Calculated properties

cubic boron arsenide, B-site vanadium, total magnetization (μB): 2 for q = 0, 3 for q = -1, metastable minimum for q = -1 / DFT (r2SCAN) (remark: one charge would lose its carrier to a band; such values missed their lab check) / PL band width W(0 K) for hole capture by the -1 state: 0.14 eV
aqueous-phase scission of the indium–oxygen bond in InF$_2$(H$_2$O)-OIn(OH)$_2$(H$_2$O) (a molecular model for In$_2$O$_3$) by HCl, 1 M pre-complexed etchant, +3 explicit H2O, new metal-ligand bond forms first / ωB97M-V/C-PCM//B3LYP-D4 (remark: this method missed its lab check; the metal has fewer neighbors than in many solids, so may react far more easily than its film; the metal may hold too few waters; ωB97M-V's barriers on metals are below measured ones; forms with a further bridge, which can be much lower, were left out) / ΔG‡(25 °C, largest rise from reactants or any earlier minimum): 41.9 kJ mol⁻¹ / log10 of the Eyring rate constant per bond (s⁻¹) at 25 °C and 1 M preassociated etchant: 5.5
an O vacancy near the interface of Al2O3 on In-terminated InAs(001), 4.5 Å into the amorphous Al2O3 from interface 2, the lower cation-terminated (001) face of InAs against Al2O3, at a site bonded to 3 Al / TASK (remark: one site in one model; includes a wider rearrangement of the stack; a nearby site is lower; a lower state of another sort isn't counted; a lower structure may be missing; the same calculation in HSE06 missed its lab check) / effective U for charge state +1: -2.48 eV
α-aluminum oxide, Al-site Ca paired with O-site Cl (Ca$_{\mathrm{Al}}$–Cl$_{\mathrm{O}}$), ground-state configuration in each charge state / DD-r²SCAN (remark: not checked against measurements) / charge-state transition level (+1/0) referenced to the VBM: 1.80 eV / shift per unit pressure of the (+1/0) defect level measured from the valence band edge, E$_T$ − E$_V$: -4 meV/GPa / rate of change with pressure of E$_C$ − E$_T$ for the (+1/0) level: 54 meV/GPa
Si$_3$N$_4$/Si(001), Si atom (bonded to 1 H at 1.48 Å, 2 N at 1.73 to 1.75 Å and 1 Si at 2.41 Å; bonded to the added H; 0.2 Å into the amorphous Si3N4 from the interface) at interstitial H (charge -1; 0.8 Å into the Si from the interface) in a stack / PBEsol ΔSCF on HSE06 geometries (remark: atoms' shifts narrowly missed their lab check; one small model of the interface; the frozen core made Si's shifts 12% too large in test molecules; includes this model's interface dipole) / Si 2p binding energy minus its mean over interior atoms of the silicon without the defect: 0.56 eV / Si 2p ΔBE (initial-state part, ref. mean BE inside the Si without the defect): -0.11 eV / final-state contribution to the Si 2p core-level shift relative to the mean line inside defect-free Si: 0.67 eV
van der Waals bilayer of monolayer GaSe-type InTe on polar monolayer α-In$_2$Se$_3$-type Ga$_2$Se$_3$, √3×√3 on 2×2 cells, rotated by 30°, the polar layer strained to fit, as the polar layer's dipole switches from away from GaSe-type InTe to toward it / optB86b-vdW (remark: not checked against measurements; sensitive to the choice of valence shells) / change in total energy per unit area: 0.95 meV/Å^2
amorphous In-Ga-O with In:Ga = 2:1, O atom (bonded to 4 In; 2.92 Å from the defect) at an O vacancy holding two H (charge +2; as one H on metal and a hydroxyl; the missing O was bonded to 2 In and 2 Ga; nearest metals Ga at 1.8 Å, Ga at 1.9 Å, In at 2.7 Å, In at 3.2 Å and Ga at 3.5 Å) / LAK on r²SCAN geometries (remark: such values missed their lab check; a learned potential made the glass; includes a lasting rearrangement of the glass) / electric quadrupole coupling constant C_Q of the O-17 nucleus: 4.11 MHz
tetragonal STO in I4/mcm, Ti-site Ni (Ni$_{\mathrm{Ti}}$), charge -1, spin 1/2, about C1 symmetry, nucleus: Ti with 6 O at 1.89 to 2.04 Å, 3.89 Å from the atom with the most spin / r²SCAN on HSE06 geometries (remark: hardly checked against measurements for such a metal; some of the distortion may be the host's own; in a test radical the isotropic part was over 25% off the all-electron value) / isotropic hyperfine parameter a for ⁴⁷Ti: -1.21 MHz / A$_{dip}$(⁴⁷Ti) (A∥ = A$_{iso}$ + 2A_dip): 0.16 MHz
α-cristobalite SiO$_2$(101) with a single-silanol density of 4.9 nm⁻², band of the antisymmetric W-F stretch of F bonded to W (the lower in wavenumber of 2 such; one mode per cell) at the reacting site after the step O-SiMe3* + WF6 → O-WF5* + SiMe3F (earlier: SiMe3(NMe2) binds at O-H and loses NMe2 as HNMe2), simulation cell of 1.6 nm² / DFT (PBEsol) (remark: not checked against measurements; the product may have lower forms; rough, from few k-points) / I$_{IR}$ per cell (in-plane, x + y): 120 km/mol
amorphous In-Ga-Zn oxide (In:Ga:Zn = 5:1:3), O atom (bonded to 2 In and 2 Zn at 1.97 to 2.09 Å), defect-free, quenched sample 5 / DFT (r2SCAN) (remark: such values missed their lab check; a learned potential made the glass; the sign means little, as η is near 1) / electric quadrupole coupling constant C_Q of the O-17 nucleus: 2.39 MHz / quadrupolar asymmetry parameter η$_Q$: 0.95
amorphous Ga-Zn-O with Ga:Zn = 2:1, Ga atom (with a share of the trapped electrons; neighbours O at 1.88, 1.93 and 1.98 Å; H at 2.05 Å; nearest metal Ga at 2.42 Å; 1.47 Å from the defect) at an O vacancy holding one H (charge -1; as H on metal; the missing O was bonded to 3 Ga; nearest metals Ga at 1.5 Å, Ga at 1.7 Å, Ga at 2.1 Å, Zn at 3.6 Å and Ga at 3.6 Å) / HSE06 on r²SCAN geometries (remark: such values missed their lab check; a learned potential made the glass; metals trap two of the electrons) / NQCC C_Q for Ga-71: -25.6 MHz / quadrupolar asymmetry parameter η$_Q$: 0.55
adsorbate-free β-Si$_3$N$_4$(0001), C atom (bonded to 3 H and N; one of 6 alike) of intact adsorbed SiH(NMe2)3, surface coverage 0.67 nm⁻² / PBEsol ΔSCF on r²SCAN+rVV10 geometries (remark: its lab check passed, but had no case like this; the surface is metastable, as it has a lower form; at best metastable, as a reacted form is lower) / binding energy E$_b$ of the carbon 1s level with respect to the vacuum level of the surface without adsorbates (calibrated to one measured line): 291.56 eV
rutile titanium dioxide in P4$_2$/mnm, Ti-site Co (Co$_{\mathrm{Ti}}$), total magnetic moment 4 μB for q = -1 and 3 μB for q = -2 / DD-r²SCAN (remark: the spin is unsure; depends on the cell's size; such values missed their lab check) / vertical optical emission energy, conduction band to defect, charge -1 before capture: 1.30 eV / E$_{opt}$ (vertical), electron photoionization to the conduction band from charge -2: 2.83 eV
hydroxylated monoclinic HfO2(-111), with 2.3 terminal OH and 2.3 bridging OH per nm², Cl atom (bonded to Hf of the surface; accepting an H bond from O) of reacted GeCl4 (split into Cl3Ge (on Hf and O) and Cl (on Hf)), coverage 0.76 per nm² / PBEsol ΔSCF on r²SCAN+rVV10 geometries (remark: not checked against measurements; other products may be lower) / Cl 2p3/2 core-electron binding energy shift (ΔCEBE) relative to Cl bound to Ge in an isolated GeCl$_4$ molecule: -3.52 eV
aqueous Ge–O bond hydrolysis in the SiGe oxide cluster model Ge(OH)$_3$-OSiH$_3$, associative route in pure H₂O, 6 explicit waters in addition to the reactants / PBE0-D3(BJ)/SMD//B3LYP-D4 (remark: this method missed its lab check; in ωB97M-V/SMD it lies below a neighboring minimum, so is no barrier from that side) / ΔG‡(TS1) vs. separated reactants (Ge–O formation, 25 °C): 25.4 kJ mol⁻¹ / relative free energy of the second transition structure (H transfer) at 25 °C, with the sum of the isolated reactants set to zero: 25.8 kJ mol⁻¹
S in place of Si at the coincidence heterointerface of tetragonal MoSi$_2$(110) and pure Ti(0001), interfacial solute density of one atom per 0.71 nm², 4:9 surface cells in coincidence at 0.1°, titanium layer strained by 2.8% and 2.5% / DFT (r2SCAN) (remark: not checked against measurements; an idealized interface, with no sites tried inside the Ti; a lower structure may exist; a lower, rearranged form isn't counted; the conductor would break within itself first) / FS segregation energy from bulk MoSi$_2$ substitution to the Ti fracture surface (negative = bound): -4.12 eV